{"compound": "Si5O(PO4)6", "space_group": "#148", "method": "r²SCAN", "remark": "with a line 93% as strong at 1159 cm⁻¹", "strongest infrared line between 770 and 1250 cm⁻¹ [cm⁻¹]": 1098}
{"compound": "LiBO2", "space_group": "#92", "method": "r²SCAN", "strongest infrared line between 770 and 1250 cm⁻¹ [cm⁻¹]": 859, "share of the strongest infrared line between 770 and 1250 cm⁻¹ in the strength of all [%]": 31, "strength of the strongest infrared line between 770 and 1250 cm⁻¹ [km/mol per formula unit]": 1090, "strength per volume of all the infrared lines between 770 and 1250 cm⁻¹ [km/mol per Å³]": 75.31}
{"compound": "BiSiB3O8", "space_group": "P21/c", "system": "window: 770 1250", "method": "LDA", "remark": "with a line 89% as strong at 907 cm⁻¹", "strongest infrared line between 770 and 1250 cm⁻¹ [cm⁻¹]": 863}